Calculated properties

Mn2AsO6 in P321 / DFT-HSE06 / computed energy band gap 0.56 eV
SrPdGeSi2 in I4mm / DFT-HSE06 / computed energy band gap 0.00 eV
LaGdO2I2 in P4mm / DFT-HSE06 / computed energy band gap 4.51 eV
DyAg(C2O4)(SO4)·H2O in C2/m / DFT-HSE06 (remark: 4f levels left out) / computed energy band gap 4.62 eV
Mg2MnIn3S8 in C2/m / DFT-HSE06 / computed energy band gap 0.54 eV
C14H14MnN10 in P-1 / DFT-HSE06 / computed energy band gap 2.33 eV
Rb3K(O2)3 in C2/c / DFT-r2SCAN / computed energy band gap 0.00 eV
MgZnGa2 in Pnma / DFT-r2SCAN / computed energy band gap 0.00 eV